DFT results

MACE-MPA-0 (machine-learned potential) gives GeNi2PdPtSi [P2_1/m] a G_VRH of 47.70 GPa, a VRH Young's modulus of 130.7 GPa, a highest zone-center phonon frequency of the computed cell of 360.4 cm⁻¹, an energy of mixing ΔE_mix (reference states: PdPtNi2Ge2 and PdPtNi2Si2, both in space group P21/m) of -5.131 meV atom⁻¹, a VRH Poisson's ratio of 0.370 and a polycrystalline longitudinal sound velocity of 4.661 km/s.
SevenNet-0 (machine-learned potential) predicts that Ge4Ni3PtTi4 [P-43m] has a G_VRH of 31.23 GPa, a VRH Young's modulus of 87.08 GPa, a highest zone-center phonon frequency of the computed cell of 256.9 cm⁻¹, an energy of mixing ΔE_mix (reference states: TiPtGe and TiNiGe, both in space group F-43m) of 8.418 meV atom⁻¹, a VRH Poisson's ratio of 0.394 and a polycrystalline longitudinal sound velocity of 4.913 km/s.
PET-MAD-S 1.6 (machine-learned potential) gives As5Ga6Sb [P31m] a G_VRH of 39.16 GPa, a VRH Young's modulus of 96.76 GPa, a stiffness matrix element C11 of 118.2 GPa, a stiffness matrix element C12 of 39.28 GPa, a stiffness matrix element C13 of 23.63 GPa and a stiffness matrix element C33 of 139.6 GPa.
SevenNet-0 (machine-learned potential) predicts that Ga2MoTi2 [P4/mbm] (remark: doubtful: the cell is unstable against strain in DFT) has a G_VRH of 43.98 GPa, a VRH Young's modulus of 120.2 GPa, a stiffness matrix element C11 of 217.4 GPa, a stiffness matrix element C12 of 145.2 GPa, a stiffness matrix element C13 of 124.5 GPa and a stiffness matrix element C33 of 161.3 GPa.
MACE-MPA-0 (machine-learned potential) predicts that AgAlMg6 [I4/mmm] has a G_VRH of 17.66 GPa, a VRH Young's modulus of 46.50 GPa, a stiffness matrix element C11 of 63.15 GPa, a stiffness matrix element C12 of 25.08 GPa, a stiffness matrix element C13 of 37.94 GPa and a stiffness matrix element C33 of 53.04 GPa.
PET-OMat-S+D3(BJ) (machine-learned potential) predicts that Mg2P4PbSi [I-4] has a G_VRH of 28.11 GPa, a VRH Young's modulus of 73.68 GPa, a highest zone-center phonon frequency of the computed cell of 467.7 cm⁻¹, an energy of mixing ΔE_mix (reference states: MgSiP2 and MgPbP2, both in space group I-42d) of -6.180 meV atom⁻¹, a VRH Poisson's ratio of 0.310 and a polycrystalline longitudinal sound velocity of 5.289 km/s.
PBEsol predicts that Be3Te7Zn4 [R3m] has a G_VRH of 28.93 GPa, a VRH Young's modulus of 73.66 GPa, a stiffness matrix element C11 of 96.03 GPa and a stiffness matrix element C12 of 33.93 GPa.
EAM (force field) predicts that AuPt8 [Immm] has a G_VRH of 52.61 GPa, a VRH Young's modulus of 148.0 GPa, a VRH Poisson's ratio of 0.407, a polycrystalline longitudinal sound velocity of 3.971 km/s, a transverse sound velocity v_t of the polycrystalline aggregate of 1.574 km/s and a Debye temperature from elastic wave velocities of 214.0 K.
PET-OMAD-S (machine-learned potential) predicts that AsB4BiPSb [Pm] has a G_VRH of 73.36 GPa, a VRH Young's modulus of 181.4 GPa, a highest zone-center phonon frequency of the computed cell of 758.2 cm⁻¹, an energy of mixing ΔE_mix (reference states: B4PAsSb2 and B4PAsBi2, both in space group R3m) of 1.441 meV atom⁻¹, a VRH Poisson's ratio of 0.236 and a polycrystalline longitudinal sound velocity of 5.774 km/s.
SevenNet-l3i5 (machine-learned potential) gives CdCuSc3Si2Zn2 [Amm2] a G_VRH of 34.02 GPa, a VRH Young's modulus of 91.13 GPa, a highest zone-center phonon frequency of the computed cell of 286.6 cm⁻¹, an energy of mixing ΔE_mix (reference states: Sc3CuZn3Si2 and Sc3CuCd3Si2, both in space group P-62m) of 3.112 meV atom⁻¹, a VRH Poisson's ratio of 0.339 and a polycrystalline longitudinal sound velocity of 5.138 km/s.
MACE-MPA-0 (machine-learned potential) predicts that Cs2Li2Se4Ti [C222] has a G_VRH of 10.81 GPa, a VRH Young's modulus of 26.74 GPa, a highest zone-center phonon frequency of the computed cell of 364.3 cm⁻¹, a VRH Poisson's ratio of 0.237, a polycrystalline longitudinal sound velocity of 2.914 km/s and a transverse sound velocity v_t of the polycrystalline aggregate of 1.712 km/s.
bond-order (force field) gives ordered Cd0.2Zn0.8Te [Cm] a G_VRH of 20.42 GPa, a VRH Young's modulus of 54.11 GPa, a VRH Poisson's ratio of 0.325, a polycrystalline longitudinal sound velocity of 3.659 km/s, a transverse sound velocity v_t of the polycrystalline aggregate of 1.864 km/s and a Debye temperature from elastic wave velocities of 203.4 K.
PET-OMAD-S (machine-learned potential) predicts that Al2NbRh [P4/mmm] has a G_VRH of 80.33 GPa, a VRH Young's modulus of 207.0 GPa, a stiffness matrix element C11 of 273.4 GPa, a stiffness matrix element C12 of 98.85 GPa, a stiffness matrix element C13 of 129.6 GPa and a stiffness matrix element C33 of 208.9 GPa.
PET-OMAD-S+D3(BJ) (machine-learned potential) gives Ag2S2SnTe [Cmc2_1] a G_VRH of 10.64 GPa, a VRH Young's modulus of 30.02 GPa, a VRH Poisson's ratio of 0.410, a polycrystalline longitudinal sound velocity of 3.479 km/s, a transverse sound velocity v_t of the polycrystalline aggregate of 1.359 km/s and a Debye temperature from elastic wave velocities of 156.3 K.
PBEsol gives CdSe2Tl2 [Pbam] a G_VRH of 7.57 GPa, a VRH Young's modulus of 19.72 GPa, a highest zone-center phonon frequency of the computed cell of 253.5 cm⁻¹, a VRH Poisson's ratio of 0.302, a polycrystalline longitudinal sound velocity of 1.827 km/s and a transverse sound velocity v_t of the polycrystalline aggregate of 0.972 km/s.
PET-OMat-S (machine-learned potential) predicts that AgCo3Pd2Sb6 [R-3] has a G_VRH of 37.52 GPa, a VRH Young's modulus of 99.69 GPa, a highest zone-center phonon frequency of the computed cell of 220.8 cm⁻¹, an energy of mixing ΔE_mix (reference states: CoPdSb2 and CoAgSb2, both in space group P-3m1) of 8.226 meV atom⁻¹, a VRH Poisson's ratio of 0.329 and a polycrystalline longitudinal sound velocity of 4.092 km/s.
MACE-MPA-0 (machine-learned potential) gives In2MnRuSn2 [P42_12] a G_VRH of 37.42 GPa, a VRH Young's modulus of 95.57 GPa, a highest zone-center phonon frequency of the computed cell of 202.3 cm⁻¹, an energy of mixing ΔE_mix (reference states: RuInSn and MnInSn, both in space group P4/mbm) of -29.27 meV atom⁻¹, a VRH Poisson's ratio of 0.277 and a polycrystalline longitudinal sound velocity of 3.773 km/s.
SevenNet-l3i5 (machine-learned potential) gives Al3Ca2Cu [P6_3/mmc] a G_VRH of 26.08 GPa, a VRH Young's modulus of 68.08 GPa, a stiffness matrix element C11 of 92.23 GPa, a stiffness matrix element C12 of 41.85 GPa, a stiffness matrix element C13 of 39.36 GPa and a stiffness matrix element C33 of 98.08 GPa.
EAM (force field) gives Cu3MoPt6W2 [Cmmm] a G_VRH of 46.32 GPa, a VRH Young's modulus of 128.6 GPa, a highest zone-center phonon frequency of the computed cell of 202.0 cm⁻¹, an energy of mixing ΔE_mix (reference states: WPt2Cu and MoPt2Cu, both in space group P4/mmm) of 0.104 meV atom⁻¹, a VRH Poisson's ratio of 0.387 and a polycrystalline longitudinal sound velocity of 3.820 km/s.
MEAM (force field) predicts that FeCo5Ni12 [Cmmm] has a G_VRH of 91.21 GPa, a VRH Young's modulus of 237.3 GPa, a VRH Poisson's ratio of 0.301, a polycrystalline longitudinal sound velocity of 6.027 km/s, a transverse sound velocity v_t of the polycrystalline aggregate of 3.216 km/s and a Debye temperature from elastic wave velocities of 480.4 K.
PBEsol+U predicts that BaSrUNiO6 [F-43m] has a G_VRH of 52.60 GPa, a VRH Young's modulus of 139.4 GPa, a highest zone-center phonon frequency of the computed cell of 707.5 cm⁻¹, a largest local spin magnetic moment μ_spin of 1.414 μB, a VRH Poisson's ratio of 0.326 and a polycrystalline longitudinal sound velocity of 5.216 km/s.
HSE06 gives As2Rh2SeTe [P2_1] a G_VRH of 91.92 GPa, a VRH Young's modulus of 226.8 GPa, an energy of mixing ΔE_mix (reference states: RhAsTe and RhAsSe, both in space group P213) of 25.86 meV atom⁻¹, a VRH Poisson's ratio of 0.234, a polycrystalline longitudinal sound velocity of 5.607 km/s and a transverse sound velocity v_t of the polycrystalline aggregate of 3.304 km/s.
PET-OMat-S (machine-learned potential) gives MnNiSn [P63/mmc] a G_VRH of 25.59 GPa, a VRH Young's modulus of 70.76 GPa, a stiffness matrix element C11 of 155.9 GPa, a stiffness matrix element C12 of 131.2 GPa, a stiffness matrix element C13 of 46.61 GPa and a stiffness matrix element C33 of 158.6 GPa.
SevenNet-0 (machine-learned potential) gives Ta4FeCo [I422] a G_VRH of 44.52 GPa, a VRH Young's modulus of 125.4 GPa, a stiffness matrix element C11 of 275.7 GPa, a stiffness matrix element C12 of 207.5 GPa, a stiffness matrix element C13 of 194.7 GPa and a stiffness matrix element C33 of 311.7 GPa.